First-principles data

At the r²SCAN on r²SCAN+rVV10 geometries level, one He atom in amorphous SiOCN with 11% H (modelled as Si40O40N18C10H14) (at one cell's bottleneck, in a ring of 7 Si, 2 N and 5 O atoms, centred 1.76 Å from the nearest atom of the undisturbed glass, closest contact He to O 2.18 Å) (remark: not checked against measurements; the glass is a bond-switching model) shows an Ea for permeation (highest transition state on the easiest route through the glass vs. the free gas) of 0.68 eV and a bottleneck energy of the easiest diffusion path through the glass, relative to the most stable site of 0.68 eV.